Computed values

With r²SCAN, we obtain for Mg2Na3NpS6 [C2/m, no. 12] a formation energy per atom of -1.6 eV/atom. With r²SCAN, we obtain for As6MnRu [C2/m, no. 12] a formation energy per atom of -0.3 eV/atom. Calculations on In2Rh3Sn [P-3m1, no. 164] with r²SCAN yield a formation energy per atom of -0.4 eV/atom. Calculations on BiNa4Sb3Te8 [R-3m, no. 166] with r2SCAN+rVV10 yield a formation energy per atom of -0.6 eV/atom. Calculations on MgNbPt2 [P4/mmm, no. 123] with r²SCAN yield a formation energy per atom of -0.8 eV/atom. Calculations on Cs2F5Sc [P4/mmm, no. 123] with r²SCAN yield a formation energy per atom of -3.7 eV/atom. With r²SCAN, we obtain for Pd5Sr4Zn3 [P-6m2, no. 187] a formation energy per atom of -0.6 eV/atom. Calculations on RhPt3B2 [Pm] with r²SCAN yield a formation energy per atom of -0.3 eV/atom. With r²SCAN, we obtain for Ag2AuGeS4 [I-42m, no. 121] a formation energy per atom of -0.2 eV/atom. Calculations on Br5CaCdTl [C2/c, no. 15] with r2SCAN+rVV10 yield a formation energy per atom of -1.4 eV/atom. With r²SCAN, we obtain for AsHLiY [P4/nmm, no. 129] a formation energy per atom of -1.1 eV/atom. With r2SCAN+rVV10, we obtain for Bi2GaKRb2 [Ibam, no. 72] a formation energy per atom of -0.4 eV/atom. Calculations on Cl6IrSr [C2/c, no. 15] with r2SCAN+rVV10 yield a formation energy per atom of -1.5 eV/atom. With r2SCAN+rVV10, we obtain for C3H7NO5 [P21/c, no. 14] a formation energy per atom of -0.8 eV/atom. Calculations on B4RuYb [Pbam, no. 55] with r²SCAN yield a formation energy per atom of -0.6 eV/atom. Calculations on CCaN2 [Pnma, no. 62] with r²SCAN yield a formation energy per atom of -1.0 eV/atom. Experiment gives CCaN2 (R-3m) a formation enthalpy of -84 kcal/mol (298 K).